DFT results

According to r2SCAN+rVV10, the reaction Ta-O + HCl → Ta-Cl + H-O of one molecule with one Ta-O bond in amorphous Ta2O5 (at one 1.87 Å bond picked as typical, with the attacked Ta bonded to 6 O, and the leaving O to 2 Ta at an angle of 135° to the bond, in the product) (remark: a learned potential made the glass; other bonds change too; the molecule splits at another bond first; the attacked bond doesn't fully break) has a Ta–O distance for the scissile bond (attacked to departing atom) of 2.04 Å, a Ta–Cl distance (attacked atom to the molecule's Cl) of 2.63 Å, an internuclear distance r from the transferred H to the Cl of the attacking molecule of 2.41 Å and an O(leaving)–H(transferred) distance of 1.00 Å.